Computed values

| crystal | space group | expt. | theory | remark | result |
|---|---|---|---|---|---|
| Ho<sub>5</sub>Tl<sub>2</sub>Ga(110) | I4/mcm | - | r2SCAN | - | surface energy 1.12 J/m^2 |
| Li<sub>4</sub>Mn<sub>2</sub>Si<sub>3</sub>O<sub>10</sub> | C2/c | - | r2SCAN+U | - | G 45 GPa; tensile modulus 115 GPa |
| VSbO<sub>5</sub> | C2/c | - | r2SCAN+U | - | K<sub>0</sub> 58 GPa |
| wurtzite indium phosphide | - | InP (F-43m): surface energy = 0.86 J/m² (single crystal, (110) face, indentation bend fracture) | r2SCAN | - | flatness of the equilibrium crystal shape 1; mean surface energy of the equilibrium morphology 0.70 J/m^2 |
| NbV3Se8 | P-6m2 | - | r2SCAN+rVV10 | the magnetic order is undecided | max. atomic moment 1.08 μ_B; net magnetization 0.09 T; abs(P(E<sub>F</sub>)) 27 %; energy gain of the FM state over the most stable alternative spin configuration -1 meV per magnetic atom |
| Ca<sub>3</sub>VN<sub>3</sub> | Cmcm | - | the study of doping limits (r2SCAN, against HSE06's band edges) | - | E<sub>CBM</sub> − E<sub>pin</sub> for n-type doping -0.522 eV; Fermi-level limit for hole doping, measured upward from the top of the valence band -0.08 eV |
| ZnAlAsTe(11-20) | R3m | - | r2SCAN+rVV10 | - | surface energy 0.64 J/m^2 |
| Sc2TeO6 | P321 | - | r2SCAN+D4 | - | volume per atom 11.8 Å3/atom |
| TaIrZn | Cmcm | - | r2SCAN | - | G 81 GPa; tensile modulus 217 GPa |
| SrCu<sub>2</sub>GeS<sub>4</sub> | I-42m | SrCu2GeS4 (trigonal): band gap = 2.8 eV | HSE06 | - | calculated energy gap 2.01 eV |
| LaPt<sub>6</sub>B<sub>2</sub>(10-10) | P6/mmm | - | RPBE | - | DFT-RPBE adsorption energy E<sub>ads</sub> of O -0.32 eV; DFT-RPBE CO adsorption energy -2.05 eV; RPBE adsorption energy of O relative to that of CO 1.734 eV |
| La<sub>5</sub>Bi<sub>2</sub>Sb<sub>2</sub> | C2/m | - | r2SCAN+rVV10 | - | D<sub>calc</sub> 6.56 g/cm³; energy relative to competing phases 128 meV/atom; atomisation energy per atom 4.69 eV per atom; D(E<sub>F</sub>) 0.58 per eV per atom |
| YNi<sub>3</sub>P<sub>2</sub> | Pmmn | - | r2SCAN | - | formation energy -1.00 eV per atom |
| X1-Tb<sub>2</sub>SiO<sub>5</sub> | - | - | r2SCAN (on a learned potential's structures, which DFT didn't relax again where its forces were small, with any size correction from that potential's own relaxations) | - | interstitial Cu migration barrier along the lowest-energy path 0.765 eV |
| Mg<sub>2</sub>Nb<sub>2</sub>VO<sub>8</sub> | C2/c | - | r2SCAN | - | volume per atom 11.1 Å3/atom |
| Mg<sub>3</sub>Ir<sub>4</sub>Sn | I4/mmm | - | r2SCAN | - | formation energy -0.41 eV per atom |
| Sc17Ir6AsO36 | P1 | - | r2SCANh | - | volume per atom 11.7 Å3/atom |
| EuCu<sub>2</sub>Al<sub>3</sub> | P6/mmm | - | r2SCAN | - | G 67 GPa; tensile modulus 161 GPa |
| Pr<sub>2</sub>Ni<sub>2</sub>Cd(010) | Cmmm | - | r2SCAN | - | energy of fluorine adsorption with the regularized-restored SCAN (r²SCAN) functional -2.563 eV |
| Cu<sub>2</sub>CdSn<sub>3</sub>S<sub>8</sub> | P4<sub>3</sub>32 | - | r2SCAN+rVV10 | - | D<sub>calc</sub> 4.92 g/cm³; energy relative to competing phases -12 meV/atom; atomisation energy per atom 3.73 eV per atom |
| SnB2O3F2 | P31m | - | derived from HSE06, and from the study of doping limits (r2SCAN+rVV10, against HSE06's band edges) | - | Fermi energy range ΔE<sub>F</sub> between the two doping limits 2.35 eV |
| ZrTa<sub>3</sub>N<sub>6</sub> | P2<sub>1</sub>/m | - | r2SCAN | - | volume per atom 11.0 Å3/atom |
| ScHf<sub>5</sub>N<sub>6</sub> | C2/m | - | r2SCAN | - | formation energy -2.00 eV per atom |
| Ti<sub>2</sub>Be<sub>2</sub>Ga | P4/mbm | - | r2SCAN | - | K<sub>0</sub> 132 GPa |